Calculated properties

According to PBEsol ΔSCF on r2SCAN+rVV10 geometries, a surface N atom (bonded to 2 H and Al, and to Al of the adsorbate; donating 2 H bonds to N; level with the adsorbate-free surface's top heavy atom) beside the adsorbed product of the step N-AlMe2* + N2H4 → N-AlMe(NHNH2)* + CH4 (earlier: AlMe3 monomer binds at N-H and loses Me as CH4) on (10$\bar{1}$0)-oriented AlN whose outermost Al atoms each carry one NH$_{2}$ and whose outermost N atoms each carry one H (coverage = 1.08/nm2) (remark: its lab check passed, but had no case like this; the product may have lower forms) has a BE(N 1s) relative to E$_{vac}$ of the surface prior to adsorption (single-line experimental calibration) of 402.62 eV and a N 1s relative binding energy (substrate line set to zero) of 1.68 eV.